Calculated properties

* cesium manganese triiodide in #194, biaxial ε_∥ = -3.6%, (0001) plane: PBE+U net spin moment 0.00 μB per atom
* strontium iron niobate in #123: PBE net spin moment 0.38 μB per atom
* intermetallic CaTiCo10 in #191: PBEsol (remark: doubtful) net spin moment 1.16 μB per atom
* TiVO4 in Cmmm, -3% uniaxial strain along [010], other dimensions held: RPBE net spin moment 0.17 μB per atom
* AgCrP2Se6 in C2: PBEsol net spin moment 0.30 μB per atom
* awaruite (Ni3Fe), same cell size and shape as Ni3Al: PBE net spin moment 1.19 μB per atom; vs observed: unstrained Ni3Fe (Cu3Au type, Pm-3m): saturation moment per atom 1.2 μB (0 K, ordered state)
* cesium lithium iron oxide Cs2Li3FeO4 in #72: PBE+U net spin moment 0.50 μB per atom
* potassium chromium nickel oxide KCr4Ni3O12 in #204: r²SCAN net spin moment 0.65 μB per atom
* titanium chromium oxide TiCr3O6 in #146, +4.5% shear deformation between [1-100] and [0001]: LDA+U net spin moment 0.33 μB per atom
* Al2 Co3 Ge1 O8 in #44, ε_[100] = -0.75%, uniaxial: HSE06 net spin moment 0.21 μB per atom
* MnBr2 in P-1, on the lattice of CrBr2: LDA net spin moment 0.00 μB per atom
* CaMn3Sn4O12 in Im-3: PBE+U net spin moment 0.25 μB per atom